Simulation summary

Cs2TaOF5 (space group I4mm) / DFT-r2SCAN / computed VBM–CBM gap 5.69 eV
CdHg2Zn2Se5 (space group I-4m2) / vdW-DF-cx / ΔH_f -0.43 eV/atom